First-principles data

wurtzite GaN (space group P63mc), Mg on Ga's site next to S on N's site, charge 0, atom: Ga with 3 N at 1.91 to 1.92 Å and 1 S at 2.23 Å, 2.2 Å from the defect
functional: r2SCAN ΔSCF
remark: such values missed their lab check, which had only other elements
Ga 2p core-level shift (CLS) referenced to the ideal bulk crystal: 0.34 eV
initial-state term of ΔEB(Ga 2p) (defective minus perfect crystal): 0.45 eV
final-state relaxation contribution to the Ga 2p BE shift from the perfect-lattice value: -0.11 eV

the reaction CCCH2O* → CH2CC* + O* on Ir(100)
functional: optB88-vdW//rev-vdW-DF2
remark: the same calculation in rev-vdW-DF2 missed its lab check
barrier height from the adsorbed reactant to the transition state: 0.75 eV

zb-Al0.67Sc0.33N:Zn,Ti with Zn on 2.08% and Ti on 2.08% of cation sites, stress-free, one quasi-random Al30Sc16TiZnN48 cell
functional: HSE06 on r2SCAN+rVV10 geometries
remark: this method missed its lab check
calculated E_gap (counting any defect levels): 3.5 eV

zinc-blende GaP (space group F-43m), Ga on P's site, charge -1, spin 1/2, about Cs symmetry, nucleus: Ga with 3 P at 2.35 to 2.37 Å and 1 Ga at 2.52 Å, 2.52 Å from the atom with the most spin
functional: HSE06 hybrid DFT
remark: the isotropic part lacks core polarization
isotropic hf interaction constant a of ⁶⁹Ga: 626 MHz
axial hyperfine coupling constant b of ⁶⁹Ga (with A∥ = a + 2b): 79.1 MHz

adsorbate-free Ni(111) surface, ordered monolayer of the carboxylic acid C3H6O2 (R-COOH → RCOO* + ½ H2, R = ethyl), 4.81 molecules per nm², 1 per cell
functional: BEEF-vdW on rev-vdW-DF2 geometries
remark: not checked against measurements
monolayer formation energy per molecule from the uncoated substrate and the vapor (negative values favorable): -0.71 eV
substrate work function before coating: 5.28 eV

zinc-blende ZnSe, nitrogen–lithium defect pair (N_Se–Li_Zn), charge -1, C3v symmetry
functional: HSE06 at r2SCAN's lattice
remark: the cell may be too small
average N–Zn bond length (3 bonds of the defect N, 64-site supercell, single k-point): 1.990 angstrom
Li–N bond length at the defect (64-site supercell, single k-point): 2.573 angstrom

F-covered monoclinic ZrO2(-111), 18.0 F atoms/nm², top Zr atom (originally bonded to 6 F; already out on the surface, 6.4 Å from its lattice site) carrying 1 acac (the surface has 1 F fewer), in a rebuilt form of the surface, 1.33 nm² cell
functional: r2SCAN+rVV10
remark: includes a rearrangement of the surface; the surface has many rebuilt forms, and lower ones may exist; the surface is metastable, as it has a lower form
net Bader charge on the Zr atom: 2.79 e
total net charge on the ligands (Bader): -0.47 e
outward atomic displacement of Zr: -0.30 angstrom
shortest Zr–surface bond length: 2.10 angstrom
Nb(Zr–surface), remaining: 3

ZrSi2 (space group Cmcm), dissolved Sc, rich limits set by the pure elements or spontaneous vacancies, ignoring other compounds
functional: r2SCAN meta-GGA
remark: this method missed its lab check
activation energy for Zr-vacancy-mediated diffusion at equilibrium under Zr-rich conditions, referenced to the most stable site: 8.26 eV
equilibrium activation energy for diffusion by the Zr vacancy mechanism, relative to its most stable site (Si-rich limit): 6.68 eV

Mg-doped Pbcn HfO2 with 3.12% of the cation sites substituted, charge-compensating vacancies on 1.56% of the O sites and additional uncompensated vacancies on 1.56% of the O sites, stress-free, one quasi-random Hf31MgO62 cell
functional: r2SCAN+rVV10
average volume per cation: 36.20 Å3

bare CoO(100), reaction CoCl2(NH3)2* + 2 H* (on O) → Co vacancy holding 2 H + CoCl2(NH3)2(g) at a top Co atom (originally bonded to 5 O), 1.42 nm² cell
functional: rev-vdW-DF2//r2SCAN+rVV10
remark: not checked against measurements; a structure isn't fully relaxed; another spin state is close in energy; its electronic state is in doubt
E_des of the etch product: 2.17 eV

h-boron nitride (space group P6_3/mmc), nitrogen on the boron site (N_B), net spin 0 μB at charge 0 and 1 μB at charge -1
functional: DD-r2SCAN
remark: a lower electronic state was found; the same atoms are lower as another defect; one vibration describes it poorly; from an extrapolated curve; such values missed their lab check
Huang–Rhys factor for lattice relaxation after the charge-state change 0 → -1, evaluated in charge state -1: 74

N vacancy in the near-interface region of Si3N4 on polar-face GaN, 2.2 Å into the amorphous Si3N4 from interface 2, the N face, (000-1), of GaN against Si3N4, at a site bonded to 3 Si, Fermi level at the VBM of GaN, against N2 molecules
functional: HSE06 hybrid DFT
remark: one site in one model; a nearby site is lower; a lower state of another sort isn't counted; its rebonding leaves an atom further out short of a bond; not checked against measurements
formation energy, charge state +3: -4.06 eV

reaction of MoBr4 with N2H4 to form Mo(NH2NH)Br3 and HBr in the gas phase
functional: transition-state theory with Eckart tunneling on ωB97M-V//ωB97X-D3(BJ)
remark: this method missed its lab check on rates; overstated, as the saddle lies below the reactants
log₁₀ of the rate coefficient in cm³ molecule⁻¹ s⁻¹ at 100 °C in the high-pressure limit: -11.8
log₁₀ of the rate coefficient in cm³ molecule⁻¹ s⁻¹ at 200 °C in the high-pressure limit: -12.2
log₁₀ of the rate coefficient in cm³ molecule⁻¹ s⁻¹ at 300 °C in the high-pressure limit: -12.5
log₁₀ of the rate coefficient in cm³ molecule⁻¹ s⁻¹ at 400 °C in the high-pressure limit: -12.6

aqueous-phase ligand exchange [Pt(C3H2O4)(H2O)2] + C3H2O4²⁻ → [Pt(C3H2O4)2]²⁻ + 2 H2O, ligand, in any protonation state: malonate
functional: DLPNO-CCSD(T)/CBS//B3LYP-D4 plus ωB97M-V/SMD solvation with no outer waters
remark: the same calculation in ωB97M-V/SMD missed its lab check; the method's mean absolute error on like measurements is 9.5 log units; a structure keeps a stray imaginary mode
binding constant expressed as log10 K at 25 °C: 18.3

ZrCpCl3 adsorbed on Al-terminated D023-ZrAl3(110)
functional: rev-vdW-DF2
remark: this method missed its lab check on binding energies
ΔG_ads (harmonic approximation, 200 °C, 10 Pa): -0.18 eV
ΔG_ads (harmonic approximation, 300 °C, 10 Pa): 0.11 eV
ΔG_ads (harmonic approximation, 400 °C, 10 Pa): 0.40 eV

gas-phase protolysis Ti(CH3)2Cp2 + HCl → Ti(CH3)Cp2Cl + CH4
functional: r2SCAN-D4//ωB97X-D3(BJ)
remark: the same calculation in ωB97M-V missed its lab check on activation energies
ΔH‡(298 K) relative to separated reactants on the singlet surface: -8.5 kJ mol⁻¹